DFT results

DFT-r2SCAN predicts that Bi2ZnRhO6 (R3) has a states at Fermi level with spin-orbit coupling of 0.29 per eV per atom.

r²SCAN + spin-orbit coupling gives p-type conduction in thallium indium sulfide-III (remark: The undoped crystal's own electrons and holes change the coefficient by 10 μV/K or more up to 10¹⁸ per cm³ at 600 K and up to 10¹⁹ at 900 K, and the second set's often at heavier doping and lower temperature too. Those values hang on the gap, and on giving electrons and holes the same relaxation time. r2SCAN usually makes a gap too narrow. HSE06 gives these bands a gap of 0.82 eV) a highest power factor over relaxation time (900 K) of 30 ×10¹⁰ W/(m K² s).

DFT-r2SCAN predicts that Sr4NiAu (C2/c) has a quadrupole coupling size (Au) of 110 MHz and a highest NQR line (Au) of 55.3 MHz.

DFT-r2SCAN gives SrTi2O5 (C2) a rms displacement along one axis at 298 K (Sr) of 0.105 Å, a rms displacement along one axis at 298 K (Ti) of 0.068 Å and a rms displacement along one axis at 298 K (O) of 0.092 Å.

r²SCAN + spin-orbit coupling predicts that ScNiRh4Ga2 (P4/mmm) has a magnetic anisotropy constant of 0.24 MJ/m³ and a magnetic anisotropy energy of 0.17 meV per magnetic atom.

DFT-r2SCAN gives iridium-193 Mössbauer spectra of Co2NiIrAl4 (R-3m) a quadrupole splitting (Ir) of 0.27 mm/s, a field gradient Vzz (Ir) of 1.73 ×10²¹ V/m² and a field gradient's asymmetry (Ir) of 0.25.

DFT-r2SCAN gives Ni8Au (I4/mmm) a field gradient Vzz (Au) of 3.68 ×10²¹ V/m², a field gradient's asymmetry (Au) of 0.00, a quadrupole coupling size (Au) of 48.6 MHz and a highest NQR line (Au) of 24.3 MHz.

DFT-HSE06 gives Cs2Au2PaTe4 (C2/m) a theoretical band gap of 1.49 eV.

DFT-r2SCAN gives MnFeIr2 (P4/mmm) a field gradient Vzz (Ir) of 14.2 ×10²¹ V/m², a field gradient's asymmetry (Ir) of 0.41, a quadrupole coupling size (Ir) of 280 MHz and a highest NQR line (Ir) of 144 MHz.

r²SCAN+rVV10 predicts that the interface between Ag(001) and KBr(001) has a spacing of 3.04 Å.

r²SCAN + spin-orbit coupling gives Pb3FeF9·H2O (P-1) an orbital moments (spins along [1 −0.10 −0.12], Fe) of 0.012 μB and an orbital moments (spins along [0.52 1 0.59], Fe) of 0.012 μB.

DFT-r2SCAN predicts that SrBi2O3(TeO3) (R3) has a rms displacement at 298 K (O, c) of 0.158 Å and a rms displacement at 298 K (O, perpendicular to c) of 0.141 Å.